Simulation summary

When the (11-20) facet of SiPb (P6_3mc, #186) (8.8 Å thick) is calculated with DFT-LDA, the calculated minimum direct band gap is 0.583 eV.